First-principles data

- (11-20)-oriented ordered Mg0.4Zn0.6S0.8Te0.2 surface (space group R3m), 7.9 Å thin film: HSE06 mean nearest-neighbor separation 2.358 Å, slab thickness between the outermost nuclei 7.486 Å, smallest interatomic separation 2.253 Å
- (110)-oriented V5Cr4Ni surface (space group P4/mmm), 4.1 Å thin film: r2SCAN mean nearest-neighbor separation 2.309 Å, slab thickness between the outermost nuclei 1.903 Å, smallest interatomic separation 2.287 Å
- (100)-oriented LaOsGe3 surface (space group I4mm), 8.8 Å thin film: r2SCAN mean nearest-neighbor separation 2.569 Å, slab thickness between the outermost nuclei 7.053 Å, smallest interatomic separation 2.393 Å
- (10-10)-oriented Nb3W2Mo4 surface (space group P-3m1), 11.7 Å thin film: r2SCAN mean nearest-neighbor separation 2.658 Å, slab thickness between the outermost nuclei 10.26 Å, smallest interatomic separation 2.482 Å